Simulation summary

- GeSi₃ (space group R3m): r²SCAN a-axis length 3.885 Å, c-axis length 38.06 Å, density ρ 3.142 g cm⁻³, average nearest-neighbor distance 2.369 Å
- In2B2As3Sb (space group Cm): r²SCAN a-axis length 12.94 Å, cell parameter along the b axis 3.814 Å, c-axis length 7.033 Å, density ρ 5.790 g cm⁻³, average nearest-neighbor distance 2.258 Å, angle between the a and c axes of the conventional cell 99.03 deg
- Hf3NbN4 (space group P-6m2): r²SCAN a-axis length 3.096 Å, c-axis length 10.95 Å, density ρ 12.51 g cm⁻³, average nearest-neighbor distance 2.239 Å
- Fr₂GeCl₄ (space group I4/mmm): r²SCAN a-axis length 5.299 Å, c-axis length 17.57 Å, density ρ 4.447 g cm⁻³, average nearest-neighbor distance 2.926 Å
- IrPt2 (space group P-3m1): r²SCAN a-axis length 2.780 Å, c-axis length 6.714 Å, density ρ 21.52 g cm⁻³, average nearest-neighbor distance 2.729 Å
- SnGe (space group P3̄m1): r²SCAN a-axis length 4.311 Å, c-axis length 7.210 Å, density ρ 5.476 g cm⁻³, average nearest-neighbor distance 2.626 Å, shortest Sn nearest-neighbour distance 2.659 Å, longest Sn–X distance (X = first-shell neighbor) 2.749 Å
- MgSc₂Hf (space group Cmmm): r²SCAN a-axis length 4.589 Å, cell parameter along the b axis 4.591 Å, c-axis length 8.892 Å, density ρ 5.189 g cm⁻³, average nearest-neighbor distance 3.174 Å, Hf–neighbour distance averaged over the 12 closest atoms 3.184 Å
- ScZrBi (space group I4/mmm): r²SCAN a-axis length 4.236 Å, c-axis length 16.21 Å, density ρ 7.882 g cm⁻³, average nearest-neighbor distance 3.005 Å
- MnPd₂PtO₆ (space group Cmmm): r²SCAN a-axis length 7.130 Å, cell parameter along the b axis 9.926 Å, c-axis length 3.174 Å, density ρ 8.262 g cm⁻³, average nearest-neighbor distance 2.006 Å
- cotunnite hafnium oxide (space group Pnma): r²SCAN a-axis length 5.541 Å, cell parameter along the b axis 3.317 Å, c-axis length 6.468 Å, density ρ 11.76 g cm⁻³, average nearest-neighbor distance 2.138 Å, shortest Hf nearest-neighbour distance 2.130 Å [experiment: HfO2 (phase not stated): density 10.2 g/cm³]
- cadmium diarsenide (CdAs₂) (space group I4₁22): r²SCAN a-axis length 8.052 Å, c-axis length 4.711 Å, density ρ 5.703 g cm⁻³, average nearest-neighbor distance 2.537 Å [experiment: a = 7.95, c = 4.68 Å (tetragonal), density 5.8 g/cm³ (directly measured)]
- 1T-HfSe2 (space group P-3m1), -1.5% uniaxial strain along [11-20]: r2SCAN+D3(BJ) a-axis length 3.738 Å, c-axis length 6.215 Å, density ρ 7.497 g cm⁻³, average nearest-neighbor distance 2.653 Å, shortest Se nearest-neighbour distance 2.653 Å, longest Se–X distance (X = first-shell neighbor) 2.666 Å [experiment: unstrained HfSe2 (P-3m1): a = 3.75, c = 6.16 Å (X-ray diffraction), density 7.46 g/cm³]
- AlB3N4 (space group P-43m), -1.5% uniaxial strain along [111]: r²SCAN a-axis length 3.810 Å, density ρ 3.467 g cm⁻³, average nearest-neighbor distance 1.619 Å, shortest N nearest-neighbour distance 1.596 Å, longest N–X distance (X = first-shell neighbor) 1.771 Å, average lateral strain 0.221 %
- B₅N₃PAs (space group Imm2): r²SCAN a-axis length 2.865 Å, cell parameter along the b axis 2.877 Å, c-axis length 20.23 Å, density ρ 4.021 g cm⁻³, average nearest-neighbor distance 1.730 Å, shortest As nearest-neighbour distance 1.937 Å
- stannite Cu₂ZnSiTe₄, under an applied pressure of 6 GPa: HSE06 a-axis length 5.820 Å, c-axis length 11.61 Å, density ρ 6.171 g cm⁻³, average nearest-neighbor distance 2.503 Å, shortest Si nearest-neighbour distance 2.487 Å, longest Si–X distance (X = first-shell neighbor) 2.487 Å [experiment: Cu2ZnSiTe4 (stannite, I-42m) at ambient pressure: density 5.77 g/cm³ (300 K, X-ray); Cu2ZnSiTe4 (tetragonal, I-42m) at ambient pressure: a = 5.98, c = 11.78 Å]
- Cr4In (space group I4/m): r²SCAN a-axis length 6.662 Å, c-axis length 2.938 Å, density ρ 8.221 g cm⁻³, average nearest-neighbor distance 2.502 Å